DFT results

At the PET-OMAD-S (machine-learned potential) level, Zr3SiC (Cmcm, No. 63) shows a formation energy of -0.89 eV per atom.